Within DD-PBE0 on HSE06 geometries, the F_O–V_O complex in monoclinic HfO2 (charge -2, spin 1/2, on the O site with 4 Hf at a mean 2.20 Å and the O site with 3 Hf at a mean 2.08 Å, about C1 symmetry, nucleus: O with 4 Hf at 2.10 to 2.26 Å, 2.2 Å from the atom with the most spin) is found to have an isotropic part of the ¹⁷O hyperfine tensor of -3.11 MHz, a uniaxial hyperfine constant b of the oxygen-17 nucleus (A∥ = a + 2b) of -2.61 MHz, an oxygen-17 quadrupole coupling constant (QCC) of -0.94 MHz and a spin density integrated over the atom's Voronoi cell of 0.046 electrons. Within transition-state theory on optB88-vdW//r²SCAN+rVV10, tricarbonyl(trimethylenemethane)ruthenium adsorbed on a full inhibitor layer of ethanol (bound by EtOH → C2H5O* + ½ H2; 4.7 per nm²), less one molecule per cell, on clean (111) surface of copper (1.48 nm² slab cell, gas phase at 10 Pa) (remark: not checked against measurements; the inhibitors move aside, over an unknown barrier; with estimated vibrations) is found to have a log10 θ_eq of the intact molecule at 250 °C, neglecting reactions of -7.2. Within ωB97M-V/SMD//B3LYP-D4 with 12 explicit outer waters, the monocation [TiO(C2H3O2)(H2O)4]⁺ in water solution (pentagonal bipyramidal, singlet, ligand bound by 2 carboxyl O; ligand, in any protonation state: acetate) is found to have a net IAO charge on the outer-sphere waters of 0.41 e. Within scalar-relativistic MP2, the germanium–strontium neutral-atom pair in isolation (lowest state identified, spin-unrestricted SCF) (remark: unlike r2SCAN's) is found to have a twice the total spin projection (2S_z) at 0.7 Å of 0.00.